First-principles data

We ran r2SCAN meta-GGA on Sb on P's site in zinc-blende GaP [F-43m] and found that its Bader charge of the Sb atom (defect charge 0) is -0.44 e. We ran r2SCAN+rVV10 on the ligand transfer F* + GeCl4 → Cl* + GeFCl3, which hands Cl to a top Al atom (originally bonded to 5 F) on α-AlF3(01-12), five-coordinated site (A = 1.92 nm² per surface cell) and found that its Cl-Al distance at the transition state (a bond that the reaction forms) is 2.31 Å, its Ge-F distance at the transition state (a bond that the reaction forms) is 1.94 Å, its Ge-Cl distance at the transition state (a bond that the reaction breaks) is 2.52 Å, its F-Al distance at the transition state (a bond that the reaction breaks) is 1.77 Å and its lower bound on the transition state's imaginary frequency is 32 cm-1. When the step running along the [1-11] direction on the (110) facet of molybdenum disilicide (C11b structure, unreconstructed, one layer high, from the vicinal (2 1 -1) surface with terraces 5.9 Å wide, second lowest-energy edge termination in PBEsol at midway chemical potentials, whose least coordinated atom is Si with 5 neighbours, with 1 more Si atom per period than the crystal and its terraces would have, for the Si atom with 8 neighbours within 3.13 Å) is calculated with GGA-PBEsol, the outward displacement from the bulk site (normal to the vicinal surface) is -0.05 Å and the mean change in its bond lengths from the bulk is -0.6 %. When a substrate-free Hf0.5Zr0.5O2 film with a thickness of 3 cation layers, cut parallel to the (001) plane of the polar Pca21 crystal (P along c, Hf and Zr ordered on alternate planes, F⁻ adsorption on the positive side and F-for-O substitution on the negative side, 1 of each per 26 Å²) is calculated with HSE06 on r2SCAN+rVV10 geometries (remark: not checked against measurements), the surface energy (mean of both faces, relative to the crystal and free HF and H2O at 0 K) is 0.98 J/m2, the energy relative to the bulk monoclinic (P21/c) phase and free HF and H2O at 0 K is 608.0 meV per cation, the energy of the crystal that it was cut from relative to the bulk monoclinic (P21/c) phase is 67.1 meV per cation, the energy change from the bare film (per pair of charges put on the faces, taking up HF and giving off H2O, negative if favorable) is -3.870 eV, the vacuum level at the polarization's positive face minus that at its negative face is -1.38 eV and the change in ionisation energy from the bare film (from the bulk band edge, mean of both faces) is -0.03 eV.